When an O atom (bonded to 1 In and 2 Ga; 3.42 Å from the defect) at an O vacancy (charge 0; the missing O was bonded to 2 In and 1 Ga; nearest metals In at 1.8 Å, Ga at 1.8 Å, In at 2.5 Å, Ga at 3.6 Å and Ga at 3.6 Å) in amorphous indium gallium oxide with an atomic In:Ga ratio of 1:2 is calculated with LAK on r2SCAN geometries (remark: such values missed their lab check; a learned potential made the glass), the nuclear quadrupole coupling constant C_Q of ¹⁷O is 3.80 MHz.

We ran r2SCAN on an O atom (bonded to 3 In and 1 Zn; to 2 In and 2 Zn without the defect; 2.80 Å from the defect) at an O vacancy holding one H (charge -1; as H on metal; the missing O was bonded to 2 In and 2 Zn; nearest metals Zn at 1.8 Å, In at 1.8 Å, Zn at 2.3 Å, In at 2.3 Å and Zn at 3.3 Å) in amorphous indium zinc oxide with an atomic In:Zn ratio of 2:1 (remark: such values missed their lab check; a learned potential made the glass; the structure isn't a minimum in HSE06; it may ionize in a larger cell; metals trap two of the electrons, and in HSE06 such forms are almost never as stable as charge +1) and found that its nuclear quadrupole coupling constant C_Q of ¹⁷O is 3.19 MHz and its quadrupole asymmetry parameter η is 0.66.